{"compound": "ScMgCuS3", "space_group": "#11", "method": "r²SCAN shifted to the HSE06 gap", "refractive index at 589 nm (at 31° from c)": 2.76, "refractive index at 589 nm (along b)": 2.88, "refractive index at 589 nm (at 43° from a)": 2.98}
{"compound": "NpMnLiS4", "space_group": "#15", "method": "r2SCAN", "sizes of spin moments (with spin-orbit coupling, Mn) [μB]": 3.77, "sizes of spin moments (with spin-orbit coupling, Np) [μB]": 2.78, "net spin moment (with spin-orbit coupling) [μB per formula unit]": 6.87}
{"compound": "Co2CuAl3", "space_group": "P4/mmm", "method": "r2SCAN", "quadrupole coupling size (Cu) [MHz]": 4.75, "highest NQR line (Cu) [MHz]": 2.38}
{"compound": "Y11Cu4In9", "space_group": "Cmmm", "method": "r2SCAN", "states at the Fermi level [per eV per atom]": 0.62}
{"compound": "Sn2SeS", "space_group": "#166", "method": "r²SCAN+rVV10", "interband ε2 (3 eV)": 20, "interband ε2 (5 eV)": 5.1}
{"compound": "Al6Ir5Fe", "space_group": "#65", "method": "r2SCAN", "states at the Fermi level [per eV per atom]": 0.11}
{"compound": "BiCaO2At", "space_group": "#107", "method": "r2SCAN", "electrons per atom (filled shells, At 6p)": 5.6, "band centre from the valence band top (filled shells, At 6p) [eV]": -1.64}
{"compound": "In5Rh2La", "space_group": "#71", "method": "r2SCAN", "remark": "metallic, and in good metals electrons carry most of the heat", "bulk over shear modulus": 3.23, "longitudinal sound speed [km/s]": 3.70, "transverse sound speed [km/s]": 1.73, "mean sound speed [km/s]": 1.95, "Debye temperature [K]": 205, "minimum lattice thermal conductivity [W/(m K)]": 0.50}
{"compound": "MnCdTl2F6", "space_group": "#225", "method": "HSE06", "calculated band gap [eV]": 3.41}
{"compound": "Cu3KF9", "space_group": "#38", "method": "r2SCAN", "formation energy [eV/atom]": -1.96}
{"compound": "Ba3P3N7", "space_group": "P2/c", "method": "r2SCAN", "bulk over shear modulus": 2.11, "longitudinal sound speed [km/s]": 5.54, "transverse sound speed [km/s]": 2.99, "mean sound speed [km/s]": 3.33, "Debye temperature [K]": 402, "minimum lattice thermal conductivity [W/(m K)]": 1.0}
{"compound": "SnFe5", "space_group": "#65", "method": "r2SCAN", "states at the Fermi level [per eV per atom]": 0.68}
{"compound": "Y(NH3)(BH4)3", "space_group": "Cmc21", "method": "r²SCAN+rVV10", "mean Bader basin volume (N) [Å³]": 17.0, "mean Bader basin volume (H) [Å³]": 8.6, "mean Bader basin volume (Y) [Å³]": 13.2, "mean Bader basin volume (B) [Å³]": 3.7}
{"compound": "V2ScO6", "space_group": "#8", "method": "r²SCAN+U", "mean electron effective mass [m_e]": 4.60}
{"compound": "Sn2InMg7", "space_group": "#139", "method": "r2SCAN", "states at the Fermi level per eV per atom of its element (In 5s)": 0.025, "states at the Fermi level per eV per atom of its element (In 5p)": 0.11, "states at the Fermi level per eV per atom of its element (Sn 5s)": 0.012, "states at the Fermi level per eV per atom of its element (Sn 5p)": 0.069}
{"compound": "Au6Y2La", "space_group": "#71", "method": "r2SCAN", "electrons per atom (filled shells, Au 5d)": 9.6, "band centre from the Fermi level (filled shells, Au 5d) [eV]": -4.77}